{"compound": "TiAl2", "space_group": "P6_3/mmc", "system": "neutral vacancy on the titanium sublattice (VTi), supercell size: 36 atoms, chemical potential limit: Ti-rich", "method": "HSE", "remark": "doubtful: it includes the strain energy of another functional's geometry", "ΔE_f [eV]": 3.24}
{"compound": "MnRh6Ga", "space_group": "Pmmm", "system": "In substituting for Ga, 1 in 4", "method": "r²SCAN", "remark": "doubtful: it includes the strain energy of another functional's geometry", "ΔE_sub [eV]": 0.61}
{"compound": "Cr2In4Se7S", "space_group": "Cm", "method": "PBEsol+DMFT", "calculated energy band gap [eV]": 0.00}
{"compound": "W3S2Te2Se2", "space_group": "Imm2", "method": "rev-vdW-DF2", "calculated energy band gap [eV]": 0.20}
{"compound": "Au8Ag2InGa", "space_group": "C2/m", "method": "GGA-PBEsol", "E_form [eV/atom]": -0.08}
{"compound": "Cu2HgBr3I", "space_group": "Cm", "system": "neutral vacancy on the bromine sublattice (VBr) (site 1 of 2), calculated in a cell of 35 atoms", "method": "DFT-LDA", "calculated energy gap between occupied and unoccupied states [eV]": 0.000}
{"compound": "L12 CrPt3", "space_group": "Pm-3m", "system": "silver incorporated on the chromium sublattice (AgCr), site fraction 1/8", "method": "r²SCAN", "remark": "doubtful", "cell spin magnetic moment [μ_B]": 20.39}
{"compound": "MgV2O2F8", "space_group": "C2/m", "system": "sheet, 3 layers", "method": "r²SCAN+D3(BJ)", "conduction band minimum below the vacuum level [eV]": 6.42}
{"compound": "CoAlSi", "space_group": "P2_1/m", "method": "HISS", "DOS near E_F (about ±0.4 eV) [states/eV per atom]": 0.296}
{"compound": "AgCuF6", "space_group": "R-3", "method": "HSE", "remark": "doubtful: it includes the strain energy of another functional's geometry", "E_form [eV/atom]": -1.18}
{"compound": "La2Mn2O3Se2", "space_group": "I4/mmm", "method": "GGA-PBEsol", "remark": "not the ground state", "net magnetic moment μ [Bohr magnetons per atom]": 0.93}
{"compound": "Ag2NiGaF8", "space_group": "Cmmm", "system": "Cd substituting for Ag, 1 in 4", "method": "GGA-PBEsol", "DOS near E_F (about ±0.4 eV) [states/eV per atom]": 0.417, "electron spin polarization in an energy window around E_F [%]": -20.27, "cell spin magnetic moment [μ_B]": 3.473, "maximum local spin moment [μ_B]": 1.713}
{"compound": "InSb2Se", "space_group": "P-1", "system": "(100) facet, film thickness 8.0 Å", "method": "GGA-PBEsol", "ionization energy [eV]": 4.94}
{"compound": "Sc4RhPt2Zn", "space_group": "R-3m", "system": "(10-10) surface, 4.0 Å film", "method": "HSE", "calculated energy band gap [eV]": 0.00}
{"compound": "MgCdSSe", "space_group": "Cm", "system": "(010) facet, film thickness 6.3 Å", "method": "GGA-PBEsol", "ionization energy [eV]": 6.04}
{"compound": "SrCuInSe3", "space_group": "P2_1/m", "system": "(010) facet, film thickness 8.1 Å", "method": "HSE", "calculated energy band gap [eV]": 2.26}
{"compound": "MgCuVO4", "space_group": "Cmcm", "system": "phosphorus incorporated on the oxygen sublattice (P_O) (4-fold site), site fraction 1/16", "method": "r²SCAN", "cell spin magnetic moment [μ_B]": 1, "maximum local spin moment [μ_B]": 0.247}
{"compound": "TaMo3Se6Te2", "space_group": "Cm", "method": "HSEsol", "DOS near E_F (about ±0.4 eV) [states/eV per atom]": 0.301}
{"compound": "IrCo", "space_group": "I4_1/amd", "system": "(001) facet, film thickness 9.3 Å", "method": "GGA-PBEsol", "remark": "doubtful", "net magnetic moment μ [Bohr magnetons per atom]": 0.29}
{"compound": "SnGe4S4Se", "space_group": "Cm", "system": "neutral vacancy on the germanium sublattice (VGe) (site 1 of 4), calculated in a cell of 30 atoms", "method": "HSE", "calculated energy gap between occupied and unoccupied states [eV]": 0.037}
{"compound": "Al3PAs2", "space_group": "Imm2", "system": "(010) facet, film thickness 17.9 Å", "method": "GGA-PBEsol", "conduction band minimum below the vacuum level [eV]": 4.57}
{"compound": "Sc2Te", "space_group": "I4/mmm", "method": "BEEF-vdW", "DOS near E_F (about ±0.4 eV) [states/eV per atom]": 0.958}
{"compound": "Sb12P2Se14Te7", "space_group": "P1", "system": "middle pair", "method": "DFT-LDA", "remark": "doubtful: it includes the strain energy of another functional's geometry", "pair interaction energy E_int (negative values indicate attraction) [eV]": 0.046}
{"compound": "face-centered cubic iridium", "system": "substitutional yttrium atom (YIr), site fraction 1/27", "method": "HSE", "remark": "doubtful: it includes the strain energy of another functional's geometry", "ΔE_sub [eV]": -0.16}